formula & space group & case & functional & remark & result \\
\hline
AgNCO & R3̄ & substitutional cadmium on the silver site (Cd_Ag), dopant: Cd, 8.33% & r2SCAN+rVV10 & - & total spin magnetic moment of the cell 1 Bohr magnetons; maximum spin magnetic moment on a single atom 0.166 Bohr magnetons \\
Mo₃CrC₂N₂(112̄0) surface & P3m1 & slab thickness = 7.0 Å & PBEsol & - & total magnetic moment per atom 0.09 Bohr magnetons per atom \\
GdCuOSe & P4/nmm & - & SevenNet-0 (machine-learned potential) & - & volume 17.0 Å³ per atom \\
YGaF6 & Fm-3m & - & HISS & - & calculated largest spacing between adjacent energy levels near the Fermi level 10.25 eV; calculated energy separation between the highest filled and lowest empty states 10.25 eV \\
Mg2TiIr5B2 & P4/mbm & N substituting for B, 1 in 8 & r2SCAN+SOC & doubtful: it includes the strain energy of another functional's geometry & energy of substitution 3.76 eV \\
Hf6In2N & P-3m1 & - & HSE06 & - & DOS within ~0.2 eV of E_F 0.625 states/eV per atom \\
PbFAt & P4/nmm & nanosheet, number of layers: 1 & PET-MAD-S 1.6 (machine-learned potential) & doubtful: it includes the strain energy of another functional's geometry & E_form -1.68 eV per atom \\
Ga₃AuSc₄ & P4/mmm & neutral gold antisite on the gallium site (Au_Ga) (site 2 of 2), supercell of 32 atoms & r2SCAN+rVV10 & - & DOS within ~0.4 eV of E_F 0.576 states/eV per atom \\
AgPd₄La₂Si₃ & P4̄m2 & substitutional aluminum on the silicon site (Al_Si) (4-fold site), 1 in every 12 substituted & MACE-MPA-0 (machine-learned potential) & - & energy of substitution -0.29 eV \\
Cu₂NiCo₂ & I4mm & - & EAM (force field) & without LO-TO splitting & highest Γ-point phonon frequency 292 1/cm \\
CuPd₄Sr₂Si₃ & P4̄m2 & - & r2SCAN & - & lattice parameter a 4.315 Å; cell length c 9.926 Å \\
NiCa₂C₂ & P3̄m1 & - & PBEsol & - & DOS within ~0.2 eV of E_F 0.533 states/eV per atom; G_H 24.04 GPa; Hill Young's modulus E_H 65.58 GPa; C11 101.2 GPa; C12 48.44 GPa; C13 28.15 GPa \\